Calculated properties

LDA gives a Zn substitutional on In in monoclinic indium tantalate (25% Zn doping) a net spin magnetisation per cell of 0.996 Bohr magnetons and a largest local spin magnetic moment μ_spin of 0.103 Bohr magnetons.
r²SCAN predicts that the (001) surface of LaRhGe2 in Cmcm (6.5 Å film) has an electron work function of 3.89 eV.
HISS+SOC gives Fe2P-type Pd2Ge an atomic volume of 14.8 Å^3/atom.
PET-OMAD-S (machine-learned potential) gives a neutral Si vacancy in LaNi4Si in Cmmm (pure-element reservoirs, 36-atom supercell) a ΔEf of 3.05 eV.
PET-OMat-S (machine-learned potential) gives Y2RuFe3 in P63/mmc (remark: without LO-TO splitting) a maximum zone-center phonon frequency (no LO-TO splitting) of 234 cm-1.
PET-MAD-S 1.6+D3(BJ) (machine-learned potential) predicts that HfZr2Pt2Se10 in C2/m has a GH of 16.47 GPa, a VRH-averaged elastic modulus E of 42.12 GPa, a largest normal-mode wavenumber at the simulation cell's Brillouin-zone center of 245.7 cm-1, an excess enthalpy over a mechanical mixture of C2/m Hf3Pt2Se10 and C2/m Zr3Pt2Se10 of -1.982 meV atom⁻¹ and a Poisson's ratio (Hill) of 0.278.
r2SCAN+SOC gives the (10-10) surface of Ba2Cu6P3 in P-62m (13.3 Å film) an electron work function of 2.46 eV.
PBEsol predicts that HfGeO4 in P4/nbm (remark: doubtful) has a conduction-band effective mass of 0.70 m_e.
AM05 gives TiCoPtAl in I-4m2 a N(E) within ~0.4 eV of EF of 0.636 states/eV per atom.
PBEsol predicts that a neutral Cl vacancy (site 1 of 2) in LiAgPb2Cl6 in R3 (pure-element reservoirs, 40-atom supercell) has a ΔEf of 3.03 eV.
r2SCAN+D3(BJ) predicts that a two-dimensional crystal of Hf2ZrSnS8 in Pm (1 monolayer) has a cleavage energy of 0.31 J/m².
PBEsol predicts that a neutral Ni-on-Ge antisite in Ni3Ge in P63/mmc (Ni-rich case, periodic cell with 24 atoms) has a ΔEf of 0.29 eV.